Compound, System, Method, Remark, Shift of the vacuum level by the adsorbate (relative to the adsorbate-free surface) [eV]
pristine (-111) facet of m-HfO2, "intact adsorbed HCOOH, θ = 0.76 nm⁻²", r2SCAN on r2SCAN+rVV10 geometries, "at best metastable, as a reacted form is lower", -0.23
pristine p(2×2)-reconstructed Si(100) with buckled dimers, "adsorbed atomic S, θ = 0.85 nm⁻²", r2SCAN on r2SCAN+rVV10 geometries, -, 0.05
non-crystalline Al2O3 carrying 7.2 OH per nm² of surface, "intact adsorbed H2O2, θ = 0.90 nm⁻²", r2SCAN on r2SCAN+rVV10 geometries, "one small patch, and a learned potential made the glass; the surface is metastable, as it has a lower form", -0.11
amorphous SiO2 with 4.1 OH per nm², "adsorbed product of the step O-H* + O-Hf(OMe)3* → (O)2Hf(OMe)2* + MeOH (earlier: Hf(OMe)4 monomer binds at O-H and loses OMe as MeOH), coverage 0.69 per nm²", r2SCAN on r2SCAN+rVV10 geometries, "one small patch, and a learned potential made the glass; the surface is metastable, as it has a lower form; the product may have lower forms", -0.49